We ran r²SCAN on B$_4$FeY (No. 55) and found that its Wulff-averaged surface energy is 2.268 J m⁻², its fractional area of the dominant set of symmetry-equivalent faces on the Wulff polyhedron is 38 %, its degree of flatness of the equilibrium particle shape is 1.08, its elongation of the Wulff shape is 1.02, its sphericity of the Wulff shape is 0.92 and its E$_f$ of a 5 nm nanoparticle is -0.409 eV per atom.

When LiMgO$_2$Rb (No. 12) (ion: Co2+, site: Mg) is calculated with NEVPT2, the Co²⁺ ⁴T_1(F) absorption band energy is 0.9 eV and the energy of the ⁴T_1(⁴P) absorption band of Co²⁺ is 2.48 eV.